Computed values

According to r²SCAN with HSE06 band edges, Zn vacancy in ZnSb2O4 [P42/mbc] has a transition level above valence band (-1/-2) of 1.17 eV and a transition level below conduction band (-1/-2) of 2.45 eV.
According to r2SCAN, the KIn3Cr2O14H6(01-12) surface [R-3m, no. 166] (terminated by 2 O over 2 H, KIn, 2 H, 2 O, O, 2 O, O and CrH, from the bulk band edges) has an electron affinity of 4.85 eV.
At the r2SCAN level, the Ru2SrGe2(001) surface [I4/mmm, no. 139] (terminated by a half-occupied layer of Sr over Ge) shows a tensile surface stress averaged over directions of 1.0 N/m.
According to r2SCAN, a random substitutional alloy of GdxEr1−xPdSi (x = 0.25) [Pmmn, no. 59] has a volume of 18.4 Å³/atom.